DFT results

crystal & space group & functional & conduction-band effective mass parallel to the ab plane [m₀] & electron effective mass along the c axis [m₀] \\
\hline
Pb4AlSb3O13 & R3m & DFT-r2SCAN & 0.30 & 0.28 \\
CrLiS2 & P-3m1 & DFT-r2SCAN & 1.1 & 4.1 \\
OsLaNaO6 & P312 & DFT-r2SCAN & 1.5 & 0.73 \\
IrAlInO6 & P-31c & DFT-r2SCAN & 3.3 & 3.3 \\